First-principles data

Calculations on a Pm-3m PbTiO3(110)/Cm ScAl3N4(010) [wurtzite (11-20)] stack with r²SCAN+rVV10 with HSE06 band edges yield a valence offset (film less substrate) of -0.23 eV and a conduction offset (film less substrate) of -2.56 eV. Calculations on a Fm-3m SrO(100)/Fm-3m Cs2TeBr6(100) stack with r²SCAN+rVV10 with HSE06 band edges yield a valence offset (film less substrate) of 0.51 eV and a conduction offset (film less substrate) of 2.85 eV. Calculations on a R-3m Bi2GeTe4(0001)/P4_2/mnm MgF2(110) stack with r²SCAN+rVV10 with HSE06 band edges yield a valence offset (film less substrate) of 5.95 eV. Calculations on a Fm-3m Mg2Si(111)/C2/m As2Te3(001) stack with r²SCAN+rVV10 with HSE06 band edges yield a valence offset (film less substrate) of 0.17 eV and a conduction offset (film less substrate) of 0.04 eV. With r²SCAN+rVV10 with HSE06 band edges, we obtain for an I4/mmm La2O2Te(101)/I4/mcm BaTe2(112) stack a valence offset (film less substrate) of -0.65 eV and a conduction offset (film less substrate) of 0.89 eV. Calculations on P41212 SiO2(100) on Fd-3m Ge(110) with r²SCAN+rVV10 with HSE06 band edges yield a valence offset (film less substrate) of -4.18 eV and a conduction offset (film less substrate) of 2.71 eV. Calculations on a F-43m CuBr(100)/I-42d ZnSiAs2(100) stack, coincidence cell 3 with r²SCAN+rVV10 (remark: not checked against measurements) yield a valence offset (film less substrate) of 0.60 eV and a conduction offset (film less substrate) of 0.14 eV. Calculations on P41212 SiO2(100) on F-43m CdS(110) with r²SCAN+rVV10 with HSE06 band edges yield a valence offset (film less substrate) of -2.84 eV and a conduction offset (film less substrate) of 2.60 eV. Calculations on a F-43m AlAs(110)/I-42d CdSiAs2(110) stack, coincidence cell 3 with r²SCAN+rVV10 with HSE06 band edges (remark: this method missed its lab check) yield a valence offset (film less substrate) of -0.35 eV and a conduction offset (film less substrate) of 0.18 eV. Calculations on an Ibam SiS2(010)/P-3m1 La2O2Se(01-11) stack with r²SCAN+rVV10 with HSE06 band edges yield a valence offset (film less substrate) of -2.14 eV and a conduction offset (film less substrate) of -1.53 eV. With r²SCAN+rVV10 with dielectric-dependent hybrid r²SCAN band edges, we obtain for a Fd-3m Si(110)/P-4m2 Si3Ge(112) [diamond structure (110)] stack (remark: not checked against measurements) a valence offset (film less substrate) of -0.26 eV and a conduction offset (film less substrate) of 0.05 eV. As measured, the interface of Si with Si0.75Ge0.25 has a conduction band offset of 0 eV (in size, film, strained, on unstrained Si (y = 0), error 60 meV, in situ x-ray photoemission). As measured, the interface of Si0.75Ge0.25 with Si has a valence band offset of 0.13 eV (Si0.75Ge0.25's edge is the higher). Calculations on a R-3c ScBO3(10-14)/P4_12_12 SiO2(001) stack with r²SCAN+rVV10 with HSE06 band edges yield a valence offset (film less substrate) of 0.31 eV and a conduction offset (film less substrate) of -0.92 eV.